Calculated properties

HMe-amd adsorbed on Al/Cu-terminated θ-CuAl2(101), HMe-amd: N,N'-dimethylacetamidine | detailed balance with unit sticking on optB88-vdW//rev-vdW-DF2 (remark: the same calculation in rev-vdW-DF2 missed its lab check on binding energies) | log10 of the desorption rate constant in s⁻¹ at 200 °C: 2.3 | log10 of the desorption rate constant in s⁻¹ at 300 °C: 4.9 | log10 of the desorption rate constant in s⁻¹ at 400 °C: 6.8
CH2CCH2 adsorbed on Al/Cu-terminated η2-CuAl(001) (axes b < c < a) | detailed balance with unit sticking on r2SCAN+rVV10//rev-vdW-DF2 (remark: the same calculation in rev-vdW-DF2 missed its lab check on binding energies) | log10 of the desorption rate constant in s⁻¹ at 200 °C: -7.7 | log10 of the desorption rate constant in s⁻¹ at 300 °C: -3.3 | log10 of the desorption rate constant in s⁻¹ at 400 °C: -0.2
HN(CH3)2 adsorbed on Al-terminated NiAl(100) | detailed balance with unit sticking on r2SCAN+rVV10//rev-vdW-DF2 (remark: the same calculation in rev-vdW-DF2 missed its lab check on binding energies) | log10 of the desorption rate constant in s⁻¹ at 200 °C: 1.9 | log10 of the desorption rate constant in s⁻¹ at 300 °C: 4.5 | log10 of the desorption rate constant in s⁻¹ at 400 °C: 6.3
HI* on Al-terminated Ni₂Al₃(101̄1) | detailed balance with unit sticking on optB88-vdW//rev-vdW-DF2 (remark: the same calculation in rev-vdW-DF2 missed its lab check on binding energies; some starts fell apart, so it may be short-lived) | log10 of the desorption rate constant in s⁻¹ at 200 °C: 10.0 | log10 of the desorption rate constant in s⁻¹ at 300 °C: 10.7 | log10 of the desorption rate constant in s⁻¹ at 400 °C: 11.2
Ni(iPr-amd)2 adsorbed on Ni/Si-terminated NiSi(010) (axes b < a < c), iPr-amd: N,N'-diisopropylacetamidinate | detailed balance with unit sticking on rev-vdW-DF2 (remark: this method missed its lab check on binding energies; the surface itself rearranges) | log10 of the desorption rate constant in s⁻¹ at 200 °C: -16.6 | log10 of the desorption rate constant in s⁻¹ at 300 °C: -9.9 | log10 of the desorption rate constant in s⁻¹ at 400 °C: -5.2
MeCpH adsorbed on Rh(100), MeCpH: 1-methylcyclopentadiene | detailed balance with unit sticking on optB88-vdW//rev-vdW-DF2 (remark: the same calculation in rev-vdW-DF2 missed its lab check on binding energies) | log10 of the desorption rate constant in s⁻¹ at 200 °C: -8.7 | log10 of the desorption rate constant in s⁻¹ at 300 °C: -4.0 | log10 of the desorption rate constant in s⁻¹ at 400 °C: -0.7
AlH(N(CH3)2)2 adsorbed on Al-terminated D023-ZrAl3(110) | detailed balance with unit sticking on optB88-vdW//rev-vdW-DF2 (remark: the same calculation in rev-vdW-DF2 missed its lab check on binding energies) | log10 of the desorption rate constant in s⁻¹ at 200 °C: -11.6 | log10 of the desorption rate constant in s⁻¹ at 300 °C: -6.2 | log10 of the desorption rate constant in s⁻¹ at 400 °C: -2.4
cyclo[CH(SiI3)CHCHCHCH] adsorbed on Si-terminated Mo5Si3(110) | detailed balance with unit sticking on r2SCAN+rVV10//rev-vdW-DF2 (remark: the same calculation in rev-vdW-DF2 missed its lab check on binding energies; some starts fell apart, so it may be short-lived) | log10 of the desorption rate constant in s⁻¹ at 200 °C: -0.7 | log10 of the desorption rate constant in s⁻¹ at 300 °C: 2.9 | log10 of the desorption rate constant in s⁻¹ at 400 °C: 5.5